Formula & System & Method & Remark & min. Ta-N bond distance [Å] & Largest bond length d(Ta–N) [Å] & Distance from surface Ta to the bonded O atom of the adsorbate [Å] \\
\hline
bare cubic TaN(100), distorted & surface Ta atom (bonded to 5 N, and to O of the adsorbate; 0.5 Å below the adsorbate-free surface's top heavy atom) beside reacted H2O (split into OH (on Ta) and H (on N)), coverage 0.65 per nm² & r²SCAN+rVV10 & the thin slab distorts; the surface is metastable, as it has a lower form; other products may be lower & 2.17 & 2.31 & 1.93 \\